Formula; Symmetry; System; Theory; Remark; Result; expt.
Rb2MgMnF6; P4/mmm; neutral Rb vacancy, 30-atom cell; r2SCAN; not the ground state; "calculated widest band gap in the vicinity of the Fermi level 2.664 eV; calculated E_gap (HOMO-LUMO) 0.171 eV"; -
InSb; P3m1, no. 156; nitrogen substituting for antimony (NSb), 1 in every 18 substituted; PBE0+SOC; doubtful: the run may have ended in a false, metastable or unconverged electronic or spin state; "calculated widest band gap in the vicinity of the Fermi level 0.501 eV; calculated E_gap (HOMO-LUMO) 0.501 eV"; undoped InSb (zincblende, F-43m): band gap 0.17 eV (300 K)
delafossite CuYO2; R-3m, no. 166; bismuth substituting for copper (BiCu), 1 in every 13 substituted; PBE0-1/3; doubtful; calculated widest band gap in the vicinity of the Fermi level 2.708 eV; undoped CuYO2 (phase not stated): optical gap 3.5 eV
RaHN; I4mm, no. 107; -; DD-PBE0; -; "calculated widest band gap in the vicinity of the Fermi level 2.091 eV; calculated E_gap (HOMO-LUMO) 2.091 eV"; -